Computed values

- hydroxylated α-cristobalite SiO2(101) (single silanols, 4.9 OH/nm²), band of the C-C stretch of CH3 bonded to C (mixed with the rock of CH3 bonded to C; antisymmetric N-C stretch of CH2 bonded to C and N; the 3rd highest in wavenumber of 3 such; one mode per cell) at the reacting site after the step O-H* + SiMe3(NEt2) → O-SiMe2(NEt2)* + CH4, 1.6 nm² supercell: r2SCAN+rVV10 (remark: such values missed their lab check in r2SCAN+rVV10; the product may have lower forms) band position (harmonic approximation) 916 cm-1, harmonic frequency with H replaced by D 745 cm-1